Computed values

DFT (PBEsol) run on In2 N1 P1 [No. 156], neutral In vacancy (site 4 of 6), 36-atom simulation cell (remark: doubtful: the moment doesn't fit the electron count, so bands are partly filled on this k-mesh) finished: net spin magnetisation per cell = 1.175 Bohr magnetons, largest single-site spin moment (m_max) = 0.453 Bohr magnetons
r2SCAN meta-GGA run on Ir1 Rh1 [No. 59], neutral Ir vacancy, 32-atom simulation cell finished: average outward displacement of the defect's nearest neighbors = -0.025 Å, maximum atomic displacement in the host lattice = 0.045 Å